Computed values

## Al3Ca2GaTe8 (#5)
PET-OMAD-S (machine-learned potential) results
remark: doubtful: it relaxed to a cell whose proportions differ from the given one's by over 8%
Hill-averaged shear modulus G_H: 9.63 GPa
modulus of elasticity (Hill average): 25.05 GPa
Poisson's ratio (Hill): 0.300
longitudinal acoustic velocity (polycrystalline average): 2.695 km/s
aggregate shear-wave velocity V_S: 1.440 km/s
Debye temperature Θ_D from the average sound velocity: 150.9 K

## Ge4Hf2Ni4Si (#71)
HSE06 hybrid DFT results
cell volume per atom: 14.8 A^3/atom

## Ag5Al7 (#38)
EAM (force field) results
remark: doubtful: it relaxed to a cell whose proportions differ from the given one's by over 8%
Hill-averaged shear modulus G_H: 28.91 GPa
modulus of elasticity (Hill average): 79.24 GPa
Poisson's ratio (Hill): 0.371
longitudinal acoustic velocity (polycrystalline average): 4.827 km/s
aggregate shear-wave velocity V_S: 2.189 km/s
Debye temperature Θ_D from the average sound velocity: 287.4 K

## SO2 (sulfur dioxide) (#41), [100] axis strained uniaxially by -0.8%
B1WC results
calculated E_g^dir: 4.998 eV
median of the energy distribution of optical transitions: 11.17 eV